Compound, Space group, Theory, Remark, Energy of mixing from AgHg2InS4 and AgHg2InSe4 in the Cm structure [meV/atom]
AgHg2InSeS3, Cm, TPSS, doubtful: it includes the strain energy of another functional's geometry, 2.099